First-principles data

When ScAlO3 (perovskite, Pnma) is measured, the density is 4.28 g/cm³.
Task: estimate the r2SCAN result for scandium orthoaluminate (ScAlO<sub>3</sub>) (space group P6<sub>3</sub>cm, #185).
Answer: ρ<sub>calc</sub> 3.89 g/cc and crystal binding energy relative to isolated atoms 6.80 eV per atom

Q: What does r2SCAN+rVV10 give for Y4BiS2 (space group Cmcm)?
A: The ρ<sub>calc</sub> is 5.97 g/cc, the formation energy ΔE<sub>cp</sub> relative to the most competing phases is 4 meV/atom, the crystal binding energy relative to isolated atoms is 5.38 eV per atom and the DOS at the Fermi level is 0.31 per eV per atom.

Task: estimate the r2SCAN+rVV10 result for Be<sub>4</sub>CsAs<sub>3</sub> (space group P4/mmm, #123).
Answer: ρ<sub>calc</sub> 4.41 g/cc, formation energy ΔE<sub>cp</sub> relative to the most competing phases -38 meV/atom and crystal binding energy relative to isolated atoms 3.55 eV per atom

Task: estimate the r2SCAN result for Li3CuAl2O4F2 (space group P-3m1).
Answer: ρ<sub>calc</sub> 3.65 g/cc, formation energy ΔE<sub>cp</sub> relative to the most competing phases 74 meV/atom and crystal binding energy relative to isolated atoms 5.14 eV per atom